Simulation summary

1. tetragonal LuInN2 (lutetium indium nitride) (P4/mmm, #123), same cell size and shape as LaInN2: GGA-PBEsol calculated electronic band gap 0.00 eV
2. hexagonal Co-Zn-Pb compound Co4ZnPb (P-6m2, #187): optB88-vdW calculated electronic band gap 0.00 eV